Computed values

harmonic transition-state theory on rev-vdW-DF2 gives the reaction AlH3(N(CH3)3)* → AlH2(N(CH3)3)* + H* on Al/Ni-terminated NiAl(110) precovered with 1.8 (Cp) per nm² (1.64 nm² cell) (remark: this method missed its lab check on clean surfaces' barriers; may be too fast, as any rise to the separated fragments isn't counted) a log10 k_fwd (s⁻¹) at 200 °C of 11.5, a log10 k_fwd (s⁻¹) at 300 °C of 11.8, a log10 k_fwd (s⁻¹) at 400 °C of 12.0 and a log10 of the probability of reaction per impinging gas molecule at 300 °C, provided the layer does not block it of 0.0. rev-vdW-DF2 predicts that Ge in place of one Si atom in the top plane of the Si-terminated MnP-type RhSi(011) surface (axes b < a < c) (remark: this method missed its lab check on pure metals) has a formation energy of substitutional Ge on the Si site (referenced to the elemental solids) of 0.16 eV and a segregation energy ΔE_seg referenced to a like site 4.2 Å beneath the surface (negative values favour this site) of -0.47 eV. CCSD(T)//ωB97X-D3(BJ) gives the electron-induced heterolytic cleavage NFBr2 → NFBr⁺ + Br⁻ in the gas phase (remark: not checked against measurements) a minimum energy thermochemically required for the reaction at 0 K of 8.20 eV. CCSD(T)//ωB97X-D3(BJ) gives gaseous dmbd (name: 2,3-dimethyl-1,3-butadiene) a vertical IP of 8.93 eV and an AIE of 8.65 eV.